Simulation summary

Compound, Space group, Case, Method, Remark, Result
ZnGaAlTe2Se2, P1, holes, HSE06 + SOC, -, "Seebeck coefficient (1e+18 cm⁻³ doping, 300 K) 443 μV K⁻¹; Seebeck coefficient (1e+19 cm⁻³ doping, 300 K) 253 μV K⁻¹; Seebeck coefficient (1e+20 cm⁻³ doping, 300 K) 105 μV K⁻¹; Seebeck coefficient (1e+21 cm⁻³ doping, 300 K) 49 μV K⁻¹"
Mg1 O3 Si1, Pbcn, free carriers (electrons), r²SCAN + SOC, -, "Seebeck coefficient (1e+18 cm⁻³ doping, 300 K) -389 μV K⁻¹; Seebeck coefficient (1e+19 cm⁻³ doping, 300 K) -199 μV K⁻¹; Seebeck coefficient (1e+20 cm⁻³ doping, 300 K) -61 μV K⁻¹"
silver cadmium indium selenide (AgCd2InSe4), I-42m, free carriers (electrons), r²SCAN + SOC, "The undoped crystal's own electrons and holes change the coefficient by 10 μV/K or more up to 10¹⁸ per cm³ at 900 K, and the second set's often at heavier doping and lower temperature too. Those values hang on the gap, and on giving electrons and holes the same relaxation time. r2SCAN usually makes a gap too narrow. HSE06 gives these bands a gap of 1.13 eV", "Seebeck coefficient (1e+18 cm⁻³ doping, 300 K) -186 μV K⁻¹; Seebeck coefficient (1e+19 cm⁻³ doping, 300 K) -61 μV K⁻¹"
C6H6CdINO3, P-1, free carriers (electrons), HSE06 + SOC, "The electrons are so heavy that they may hop rather than move in bands, which the calculation assumes", "Seebeck coefficient (1e+18 cm⁻³ doping, 300 K) -686 μV K⁻¹; Seebeck coefficient (1e+19 cm⁻³ doping, 300 K) -488 μV K⁻¹; Seebeck coefficient (1e+20 cm⁻³ doping, 300 K) -289 μV K⁻¹; Seebeck coefficient (1e+21 cm⁻³ doping, 300 K) -88 μV K⁻¹"
CsCl-type TlI, Pm-3m, holes, r²SCAN + SOC, "The undoped crystal's own electrons and holes change the coefficient by 10 μV/K or more up to 10¹⁸ per cm³ at 900 K, and the second set's often at heavier doping and lower temperature too. Those values hang on the gap, and on giving electrons and holes the same relaxation time. r2SCAN usually makes a gap too narrow. HSE06 gives these bands a gap of 1.26 eV", "Seebeck coefficient (1e+18 cm⁻³ doping, 300 K) 654 μV K⁻¹; Seebeck coefficient (1e+19 cm⁻³ doping, 300 K) 460 μV K⁻¹; Seebeck coefficient (1e+20 cm⁻³ doping, 300 K) 292 μV K⁻¹; Seebeck coefficient (1e+21 cm⁻³ doping, 300 K) 148 μV K⁻¹"
As3 O9 Y1, Cc, holes, r²SCAN + SOC, "The holes are so heavy that they may hop rather than move in bands, which the calculation assumes", "Seebeck coefficient (1e+18 cm⁻³ doping, 300 K) 716 μV K⁻¹; Seebeck coefficient (1e+19 cm⁻³ doping, 300 K) 518 μV K⁻¹; Seebeck coefficient (1e+20 cm⁻³ doping, 300 K) 320 μV K⁻¹; Seebeck coefficient (1e+21 cm⁻³ doping, 300 K) 124 μV K⁻¹"
Ag2HgGeTe2S2, C2, holes, r²SCAN + SOC, "The undoped crystal's own electrons and holes change the coefficient by 10 μV/K or more up to 10¹⁹ per cm³ at 600 K and up to 10²⁰ at 900 K, and the second set's often at heavier doping and lower temperature too. Those values, of which some even have their sign reversed, hang on the gap, and on giving electrons and holes the same relaxation time. r2SCAN usually makes a gap too narrow. HSE06 gives these bands a gap of 0.75 eV", "Seebeck coefficient (1e+18 cm⁻³ doping, 300 K) 428 μV K⁻¹; Seebeck coefficient (1e+19 cm⁻³ doping, 300 K) 251 μV K⁻¹; Seebeck coefficient (1e+20 cm⁻³ doping, 300 K) 156 μV K⁻¹; Seebeck coefficient (1e+21 cm⁻³ doping, 300 K) 77 μV K⁻¹"
Al2 Ba1 O8 Si2, P-3, holes, HSE06 + SOC, "The holes are so heavy that they may hop rather than move in bands, which the calculation assumes", "Seebeck coefficient (1e+18 cm⁻³ doping, 300 K) 792 μV K⁻¹; Seebeck coefficient (1e+19 cm⁻³ doping, 300 K) 594 μV K⁻¹; Seebeck coefficient (1e+20 cm⁻³ doping, 300 K) 396 μV K⁻¹; Seebeck coefficient (1e+21 cm⁻³ doping, 300 K) 202 μV K⁻¹"
gallium arsenide (GaAs), P42/mnm, holes, HSE06 + SOC, -, "Seebeck coefficient (1e+18 cm⁻³ doping, 300 K) 398 μV K⁻¹; Seebeck coefficient (1e+19 cm⁻³ doping, 300 K) 221 μV K⁻¹; Seebeck coefficient (1e+20 cm⁻³ doping, 300 K) 99 μV K⁻¹; Seebeck coefficient (1e+21 cm⁻³ doping, 300 K) 33 μV K⁻¹"
In1 O6 Sb1 Zn2, R3, holes, r²SCAN + SOC, -, "Seebeck coefficient (1e+18 cm⁻³ doping, 300 K) 764 μV K⁻¹; Seebeck coefficient (1e+19 cm⁻³ doping, 300 K) 566 μV K⁻¹; Seebeck coefficient (1e+20 cm⁻³ doping, 300 K) 369 μV K⁻¹; Seebeck coefficient (1e+21 cm⁻³ doping, 300 K) 182 μV K⁻¹"
Na3 O1 P1 S3, Cmc21, holes, HSE06 + SOC, "The holes are so heavy that they may hop rather than move in bands, which the calculation assumes", "Seebeck coefficient (1e+18 cm⁻³ doping, 300 K) 709 μV K⁻¹; Seebeck coefficient (1e+19 cm⁻³ doping, 300 K) 511 μV K⁻¹; Seebeck coefficient (1e+20 cm⁻³ doping, 300 K) 316 μV K⁻¹; Seebeck coefficient (1e+21 cm⁻³ doping, 300 K) 138 μV K⁻¹"
cadmium beryllium oxide (Cd3BeO4), Pmn21, free carriers (electrons), HSE06 + SOC, -, "Seebeck coefficient (1e+18 cm⁻³ doping, 300 K) -317 μV K⁻¹; Seebeck coefficient (1e+19 cm⁻³ doping, 300 K) -139 μV K⁻¹; Seebeck coefficient (1e+20 cm⁻³ doping, 300 K) -38 μV K⁻¹"